| formula | space group | case | theory | remark | result |
|---|---|---|---|---|---|
| monoclinic Si7Ge | Cm | - | PBEsol | - | atomic volume 20.3 Å3/atom |
| orthorhombic NiPt7Cu | Imm2 | - | r2SCAN | - | heat of formation -0.05 eV per atom |
| InGa2N2As | Imm2 | (100) surface, 3.4 Å film | r2SCAN | - | valence band maximum below the vacuum level 4.48 eV |
| hexagonal TiTaAl(10-10) surface | P63/mmc | 3.9 Å thick film | r2SCAN | - | work function Φ 3.91 eV |
| tetragonal Ba2NbO4 | I4/mmm | - | optPBE-vdW | doubtful: it includes the strain energy of another functional's geometry | heat of formation -3.04 eV per atom |
| monoclinic YHOSe(010) surface | P21/m | 17.8 Å thick film | PBEsol | - | electron affinity χ 2.53 eV |
| monoclinic In2Ga2TeS5 | Cm | - | HSE06+D3(BJ) | - | calculated Eg 1.83 eV |
| trigonal Zr3Pt2AuAl3 | P31m | Fe-on-Pt substitution, on 1 of 6 sublattice sites | LDA | - | D(E) averaged from about 0.4 eV below to about 0.4 eV above EF 0.496 states/eV per atom |
| monoclinic Ga5As2Sb3 | Cm | neutral antisite As on the Sb sublattice (site 1 of 3), 30-atom supercell | r2SCAN | - | D(E) averaged from about 0.4 eV below to about 0.4 eV above EF 0.030 states/eV per atom |
| MnPdO4 | - | N substituting for O (next to 2 Mn and 1 Pd) in a sheet, 1 in 24 | r2SCAN+rVV10 | not the ground state; doubtful | valence band maximum below the vacuum level 8.03 eV |
| Hf3Nb3CoSb2 | P-62m | - | MACE-MPA-0 (machine-learned potential) | - | GH 55.07 GPa; VRH Young's modulus 148.8 GPa; elastic constant C11 217.6 GPa; elastic constant C12 136.4 GPa; elastic constant C13 134.3 GPa; elastic constant C33 250.4 GPa |
| SrPtGa | P-6m2 | (11-20) surface, 8.6 Å film | PBEsol | - | work function Φ 3.41 eV |
| Sc5GeS5 | - | slab model of the (100) surface, ~11 Å thick, indexed on the ordered crystal's axes, outermost Sc replaced by Y | LDA | - | work function Φ 3.56 eV |
| rhombohedral In2AlN3 | R3 | C-on-N substitution (site 2 of 4), on 1 of 24 sublattice sites | rev-vdW-DF2 | - | total magnetic moment per cell 1 μB; largest local magnetic moment (spin contribution) 0.211 μB |
| tetragonal Ca2RhIr3Sn4 | P-4m2 | neutral vacant Sn site (site 1 of 3), 30-atom supercell | r2SCAN | - | average outward displacement of the defect's nearest neighbors 0.039 Å; largest displacement magnitude among host-lattice atoms 0.163 Å |
| wurtzite-stannite Cu2HgSiSe4 | - | Ge-on-Si substitution, on 1 of 4 sublattice sites | WC | doubtful: it includes the strain energy of another functional's geometry | energy of substitution 0.46 eV |